First-principles data

| Compound | Case | Method | Remark | Initial-state chemical shift of the Zn 1s binding energy from its mean in the defect-free film [eV] | Initial-state chemical shift of the Zn 1s XPS binding energy from the same atom's defect-free value [eV] |
|---|---|---|---|---|---|
| amorphous Ga-Zn oxide (Ga:Zn = 1:5) | Zn atom (bonded to 4 O; 2.52 Å from the defect) at interstitial H (charge +1; as a hydroxyl; nearest metals Zn at 2.5 Å, Zn at 2.5 Å, Zn at 2.6 Å, Zn at 2.8 Å and Zn at 2.9 Å) | r²SCAN | not checked against measurements; a learned potential made the glass; includes a lasting rearrangement of the glass; without the cell's charged background, about 0.2 eV higher per unit of positive charge; with the core hole its sign may differ | 0.27 | 0.14 |
| amorphous In-Ga-Zn oxide (In:Ga:Zn = 3:1:2) | Zn atom (bonded to 5 O; to 6 O without the defect; 3.45 Å from the defect) at an O vacancy holding one H (charge -1; as H on metal; the missing O was bonded to 1 In and 2 Zn; nearest metals Zn at 1.8 Å, Zn at 2.0 Å, In at 2.1 Å, In at 3.3 Å and Ga at 3.4 Å) | r²SCAN | not checked against measurements; a learned potential made the glass; it may ionize in a larger cell; metals trap two of the electrons, and in HSE06 such forms are almost never as stable as charge +1; without the cell's charged background, about 0.2 eV higher per unit of positive charge; with the core hole its sign may differ | -0.20 | 0.13 |